compound  symmetry  system  functional  remark  result  expt.
TaP  I4₁md  +1.6% biaxial strain in the (001) plane  r²SCAN  -  strain normal to the (001) plane -1.366 %  -
NiRh₂Zr  P4/mmm  -  HSE06  -  energy of formation -0.73 eV/atom  -
Ba4Se3Te  Pmmm  -  PET-MAD-S 1.6 (machine-learned potential)  -  bulk modulus 37 GPa  -
BiNb₃TaN₃  Cm  -  r²SCAN  -  volume 15.1 Å³/atom  -
InSbTe2  P4/mmm  -  HSE06  doubtful  energy of formation -0.18 eV/atom  -
chalcopyrite AlAgSe₂  -  -  GW (G₀W₀@HSE06)  -  calculated smallest direct gap 2.711 eV  band gap 2.55 eV (chalcopyrite)
Sr₂BaH₃O₃Br₃  R3  -  GGA-PBEsol  -  static permittivity 9.1  -
IrCdAgH₆  F4̄3m  on the lattice of NaCdIrH6  HSE06  -  calculated band gap 3.54 eV  -
RhPtScMg  F4̄3m  -  r²SCAN  -  mean Fermi velocity 4.212 10⁵ m/s; Drude plasma energy (mean over directions) 4.723 eV; resistivity times mean free path, ρλ (mean over directions) 12.97 10⁻¹⁶ Ω m²  -
Na3HF2  P-3m1  -  LDA  doubtful  hole mass (harmonic mean over directions) 1.656 m_e  -
CdHg3S4  P-43m  on the lattice of MgHg3S4  HSE06  -  lowest optical phonon at the zone centre (negative if imaginary) 22.90 cm⁻¹  -
Cs2IF  P4/mmm  -  r²SCAN  -  density 3.552 g/cm³; mean distance to the nearest neighbour 3.635 Å; mean distance from F to its 6 nearest neighbours 3.637 Å; mean distance from I to its 6 nearest neighbours 3.637 Å  -